According to harmonic transition-state theory on r2SCAN+rVV10//rev-vdW-DF2, the reaction Rh(cod)(Cp)* → Rh(cod)* + (Cp)* on Rh(111) precovered with 5.1 H per nm² (1.57 nm² cell, cod: 1,5-cyclooctadiene) (remark: the same calculation in rev-vdW-DF2 missed its lab check on clean surfaces' barriers; the path may rise further; only an estimate, as no saddle converged; the slab's lower magnetic state isn't used; may be too fast, as any rise to the separated fragments isn't counted) has a log10 of the forward rate constant in s⁻¹ at 200 °C of 7.0, a log10 of the forward rate constant in s⁻¹ at 300 °C of 7.9 and a log10 of the forward rate constant in s⁻¹ at 400 °C of 8.6.

At the harmonic transition-state theory on optB88-vdW//rev-vdW-DF2 level, the reaction CH3C(CH2)CH2* + O* → tmm* + OH* on Mo(111) (tmm: trimethylenemethane) (remark: the same calculation in rev-vdW-DF2 missed its lab check on barriers) shows a 200 °C forward rate constant per site at unit coverages, log10(k/s⁻¹) of 4.6, a 300 °C forward rate constant per site at unit coverages, log10(k/s⁻¹) of 6.0, a 400 °C forward rate constant per site at unit coverages, log10(k/s⁻¹) of 7.0 and a 300 °C reverse rate constant per site at unit coverages, log10(k/s⁻¹) of 7.3.